{"compound": "CGeSi5Sn", "space_group": "No. 38", "method": "PBEsol", "remark": "doubtful: the cell and its end members may not have kept one structure", "mixing energy relative to SnGe2Si5 and SnC2Si5 in the Amm2 structure [meV per atom]": 143.5}